Computed values

Crystal  Space group  Case  Method  Remark  Result  experiment
trigonal MoSi3C4  P3m1, no. 156  -  PET-OMAD-S (machine-learned potential)  -  formation enthalpy 0.02 eV/atom  -
hexagonal TaHfN2(11-20)  P-6m2, no. 187  9.1-Å-thick slab  PET-OMat-S (machine-learned potential)  -  E_surf 2.07 J/m2  -
tetragonal Mo3B2  P4/mbm, no. 127  P-on-B substitution, site fraction 1/12  DFT (PBE)  -  substitution energy 0.80 eV  -
rhombohedral In3ScO6  R3, no. 146  -  SevenNet-0 (machine-learned potential)  -  elastic stiffness coefficient c44 56.28 GPa; Voigt-Reuss-Hill Poisson ratio ν_VRH 0.338; isotropic aggregate V_P 6.096 km/s; speed of sound (shear waves, polycrystal) 3.014 km/s; θ_D from the mean sound velocity 428.7 K  -
CdSnAs2  R-3m  (11-20) surface, 8.0 Å film  optB88-vdW  -  mean density of states in a window of roughly ±0.2 eV centred on E_F 0.553 states/eV per atom  -
rhombohedral In5Sb4Bi(11-20)  R3m, no. 160  4.6-Å-thick slab  DFT (PBEsol)  -  E_vac − E_CBM 3.75 eV  -
Ga6Te3SeS2  -  sheet  DFT (PBEsol)  doubtful: the cell and its end members may not have kept one structure  mixing energy relative to isostructural Ga2TeSe and Ga2TeS sheets -1.612 meV atom⁻¹  -
Au (gold)  -  -  WC  -  mean density of states in a window of roughly ±0.4 eV centred on E_F 0.307 states/eV per atom  -
CoSbS  Pbca  (001) surface, 11.5 Å film  DFT (PBEsol)  -  work function φ 4.64 eV  -
CdZnSe2  P3m1  (11-20) surface, 4.1 Å film  SevenNet-0+D3(BJ) (machine-learned potential)  -  E_surf 0.39 J/m2  -
GaP (gallium(III) phosphide)  -  neutral antisite P on the Ga sublattice, 32-atom supercell  SCAN  -  computed widest DOS gap near the Fermi level E_F 0.774 eV; computed HOMO-LUMO energy gap ΔE_HL 0.299 eV  undoped GaP (F-43m): band gap = 2.26 eV (approximate)
orthorhombic ordered Sn0.25Si0.75(001)  Pmma, no. 51  H-capped slab of thickness 11.4 Å  DFT (PBEsol)  -  work function φ 3.91 eV  -
rhombohedral NbTaLi2O6  R3, no. 146  neutral Ta vacancy, 40-atom supercell  PW91  -  computed widest DOS gap near the Fermi level E_F 2.523 eV; computed HOMO-LUMO energy gap ΔE_HL 0.000 eV  -
trigonal Rh3Si2(0001)  P-3m1, no. 164  10.1-Å-thick slab  DFT (PBEsol)  -  E_surf 1.94 J/m2  -
trigonal Ge2Si  P3m1, no. 156  neutral antisite Si on the Ge sublattice (site 3 of 8), 36-atom supercell  GFN1-xTB (tight binding)  -  computed widest DOS gap near the Fermi level E_F 0.335 eV; computed HOMO-LUMO energy gap ΔE_HL 0.335 eV  -
orthorhombic NiPdFe(010)  Imm2, no. 44  7.0-Å-thick slab  DFT-LDA  -  work function φ 4.93 eV  -
rhombohedral ordered InSe0.5S0.5  R3m, no. 160  sheet, 1 layer thick  PBE+D3(BJ)  doubtful  E_vac − E_CBM 4.56 eV  -
monoclinic NbTaY2O8  C2, no. 5  neutral Y vacancy (site 1 of 2), 24-atom supercell  DFT (PBEsol)  doubtful: the cell isn't fully relaxed  total spin moment per cell 2.997 μ_B; largest on-site spin moment 0.503 μ_B  -
orthorhombic NbTiSi4  Amm2, no. 38  neutral Si vacancy (site 2 of 4), 30-atom supercell  DFT (PBE)  -  mean density of states in a window of roughly ±0.4 eV centred on E_F 0.339 states/eV per atom  -
ordered Mg0.5Zn0.5O  -  (001) film, ≈9-Å-thick layer, film plane {100} in the underlying cubic frame, outermost Zn exchanged for Sn  DFT (PBE)  -  computed smallest valence-to-conduction band gap at the same k-point 2.399 eV  -
rock-salt AgCl  Fm-3m  -  DFT (PBE)  -  formation enthalpy -0.44 eV/atom  formation enthalpy = -127 kJ/mol (298.15 K)
trigonal CoIrRu(11-20)  P3m1, no. 156  3.9-Å-thick slab  DFT-LDA  -  DOS spin polarization near E_F -13.52 %; largest on-site spin moment 1.361 μ_B  -
tetragonal diplatinum silicide(101)  -  9.8-Å-thick slab  DFT (PBEsol)  -  mean density of states in a window of roughly ±0.2 eV centred on E_F 0.279 states/eV per atom  -
hexagonal ordered TiSi0.5Ge0.5  P-6m2, no. 187  neutral Ti vacancy, 36-atom supercell, referenced to the pure elements  DFT (PBEsol)  -  formation enthalpy 2.97 eV  -